Simulation summary

Q: What does r²SCAN on HSE06 geometries give for a Mg_Al center in α-Al2O3 (R-3c) (charge 0, spin 1/2, about C1 symmetry, nucleus: Mg with 6 O at 1.90 to 2.34 Å, part of the defect, 2.34 Å from the atom with the most spin)?
A: The CQ(²⁵Mg) is 8.28 MHz and the local spin population from Voronoi analysis is 0.003 electrons.